{"compound": "β-silicon carbide", "system": "interstitial Si (Si_i), 3C polytype, charge +3, spin 1/2, about C3v symmetry, nucleus: Si with 4 C at 1.81 to 2.00 Å and 1 Si at 2.38 Å, 2.38 Å from the atom with the most spin, mean of 3 alike", "method": "PBEsol on HSE06 geometries", "remark": "the cell is far too small for this state; the isotropic part lacks core polarization", "isotropic hyperfine interaction with the ²⁹Si nucleus [MHz]": -1.58, "²⁹Si anisotropic hyperfine parameter b (with A∥ = a + 2b) [MHz]": -0.40}
{"compound": "silicon-I", "system": "substitutional Pt adjacent to substitutional Te (Pt_Si–Te_Si), charge +1, spin 1/2, about Cs symmetry, nucleus: Si with 1 Pt at 2.32 Å and 3 Si at 2.33 to 2.41 Å, 2.32 Å from the atom with the most spin, mean of 2 alike", "method": "DD-PBE0 on HSE06 geometries", "remark": "the isotropic part lacks core polarization", "isotropic hyperfine interaction with the ²⁹Si nucleus [MHz]": -18.8, "²⁹Si anisotropic hyperfine parameter b (with A∥ = a + 2b) [MHz]": -5.63}